Calculated properties

We ran DFT-HSE06 on L12 Al3Ti (Pm-3m) (remark: without LO-TO splitting) and found that its top optical phonon is 354 cm-1. When Hf3CO2 (Immm) (+1% biaxial strain in the (001) plane) is calculated with DFT-r2SCAN, the lattice constant a is 3.211 Å, the lattice constant b is 4.547 Å, the lattice constant c is 10.02 Å, the density is 13.16 g/cm³, the mean distance to the nearest neighbour is 2.239 Å and the shortest distance from O to its first shell of neighbours is 2.290 Å.